At the r2SCAN+rVV10 level, K₂FrAs (space group No. 225) shows an energy separation between the two highest valence bands of 0.00 eV.
According to r2SCAN, AlGa₂PdSc₄ (space group No. 166) has an E_f of -0.7 eV per atom.
According to r2SCAN+U, sanguite (potassium copper trichloride) has an unsigned quadrupole coupling constant (QCC) of Cu of 69.1 MHz and a highest ν_NQR(Cu) of 34.6 MHz.
At the r2SCAN level, GaIrLa (space group No. 194) shows an unsigned quadrupole coupling constant (QCC) of Ga of 66.3 MHz and a highest ν_NQR(Ga) of 33.1 MHz.
At the r2SCAN level, Zn₂Au₂Mg₃P₄ (space group No. 164) shows a calculated E_gap with SO coupling of 0.00 eV.
At the r2SCAN level, Pt₁₂Pd₃Ir (space group No. 123) shows a net magnetic moment μ of 0.0 μ_B/atom.
According to r2SCAN, CuNi₁₅Ti₄ (space group No. 123) has a V_zz(Cu) of 0.23 ×10²¹ V/m², an EFG asymmetry (Cu) of 0.00, an unsigned quadrupole coupling constant (QCC) of Cu of 1.20 MHz and a highest ν_NQR(Cu) of 0.600 MHz.
At the r2SCAN level, Zn₃Ag (space group No. 25) shows a plasma frequency ω_p of 8.71 eV, a root-mean-square Fermi velocity of 14.4 ×10⁵ m/s, an interconnect figure of merit ρλ of 9.55 ×10⁻¹⁶ Ω m², an ω_p,min of 8.55 eV, a maximum plasma frequency of 8.81 eV and an electrical resistivity times electron mean free path (ρ·λ) for transport along the best axis of 9.48 ×10⁻¹⁶ Ω m².